First-principles data

compound & system & functional & remark & onset of the O K-edge absorption (where the cross-section reaches 0.25 Mb) [eV] & centroid of the O K-edge absorption (over 528 to 548 eV) [eV] & peak energy of the O K-edge absorption (1st of 2 peaks) [eV] & peak energy of the O K-edge absorption (2nd of 2 peaks) [eV] \\
\hline
amorphous indium zinc oxide with an atomic In:Zn ratio of 1:3 & O atom (neighbours Zn at 1.91 Å (which has 4 O), Zn at 1.91 Å (4 O), In at 2.05 Å (6 O)), defect-free, quenched sample 6, 1 eV broadening, energy scale calibrated to ZnO's measured peak & r2SCAN with half a core hole & such values missed their lab check; a learned potential made the glass & 531.15 & 538.67 & 534.3 & 538.5 \\